First-principles data

HSE06 gives hexagonal KNbSe2 (P63/mmc, No. 194) a calculated band gap of 1.2 eV.